polar orthorhombic (Pca21) Hf0.5Zr0.5O2 with Ga on 6.25% of the cation sites and compensating vacancies on 1.56% of the O sites, (001) film at +1% biaxial strain, one quasi-random Hf15Zr15Ga2O63 cell, uniform polarization reversal through the tetragonal structure by HSE06 on r2SCAN+rVV10 geometries (remark: not checked against measurements; the tetragonal structure is distorted) -> switching barrier 36.4 meV per formula unit
bare Cu(111) surface, RuO4 adsorbed on a full inhibitor layer of pyridine (bound by pyridine → C5H4N* + ½ H2; 4.7 per nm²), less one molecule per cell,, 1.48 nm² supercell by optB88-vdW//r2SCAN+rVV10 (remark: not checked against measurements) -> molecular adsorption energy (negative if bound) -2.90 eV
single Cl-for-O substitution in an amorphous InGaZnO₄ model obtained by cooling at 270 K ps⁻¹, O site, originally CN = 4 with r(O–Zn) = 1.87, 1.98 Å and r(O–In) = 2.08, 2.22 Å, EC − EF = 0, w.r.t. ½Cl₂ and ½O₂ by HSE06 (relaxed in HSE06) (remark: a learned potential made the glass; not checked against measurements; one site in one model; includes a lasting rearrangement of the glass) -> formation energy (charge +1) 1.69 eV, formation energy (charge -1) 2.18 eV
F/Si(100), coverage 8.5 F nm⁻², adsorbed on the clean p(2×2) buckled-dimer reconstruction, 1.18 nm² surface cell by rev-vdW-DF2//r2SCAN+rVV10 (remark: a rebuilt layer, which a real surface needn't reach; r2SCAN+rVV10 missed its lab check on level shifts) -> shift of the vacuum level from the unmodified surface (against the potential deep in the slab) 1.25 eV
gamma-InSe (R3m), interstitial Ru by HSE06 (remark: a lower state may be missing; this method missed its lab check on levels) -> emission width at 300 K (electron capture at charge +1) 0.27 eV
V_O in a-Ga₂O₃, model 4 (180 atoms/cell) by HSE06 + transition-state theory with r2SCAN prefactors (remark: a learned potential made the glass; not checked against measurements; corrected for the glass's own relaxation; a lower path may be missing) -> activation energy of the defect's diffusivity (charge +2, 100 to 400 °C) 1.53 eV, log10 of the diffusivity's Arrhenius prefactor in cm²/s (charge +2, 100 to 400 °C) -1.5
HfO₂/SiO₂ (both amorphous) between (001)-oriented TiN electrodes with O added at an areal density of 1.7 nm⁻², interstitial F (1.8 Å into the amorphous HfO2 from the electrode's outer plane; nearest its centre are F at 0.0 Å, Ti at 2.0 Å and Hf at 2.1 Å) in a stack by PBEsol on r2SCAN geometries (remark: atoms' shifts narrowly missed their lab check; one small model of the interface; includes a wider rearrangement of the stack) -> initial-state N 1s binding-energy shift caused by the defect (one atom 2.9 Å from the defect's centre) -0.01 eV, initial-state O 1s binding-energy shift caused by the defect (one atom 3.0 Å from the defect's centre) 0.00 eV, initial-state N 1s binding-energy shift caused by the defect (one atom 3.1 Å from the defect's centre) -0.23 eV, initial-state Hf 4f binding-energy shift caused by the defect (one atom 3.1 Å from the defect's centre) -0.36 eV, initial-state O 1s binding-energy shift caused by the defect (mean over 2 atoms 3.2 Å from the defect's centre) -0.16 eV, initial-state Ti 2p binding-energy shift caused by the defect (one atom 3.2 Å from the defect's centre) 0.07 eV
surface reaction CH₃CH(a) → CH₃C(a) + H(a) on the Si termination of hexagonal MoSi₂(101̄1) by harmonic transition-state theory on optB88-vdW//rev-vdW-DF2 (remark: the same calculation in rev-vdW-DF2 missed its lab check on barriers) -> log10 of the forward rate constant in s⁻¹ (200 °C) 5.2, log10 of the forward rate constant in s⁻¹ (300 °C) 6.6, log10 of the forward rate constant in s⁻¹ (400 °C) 7.6, log10 of the backward rate constant in s⁻¹ (300 °C, per site at unit coverages) 7.8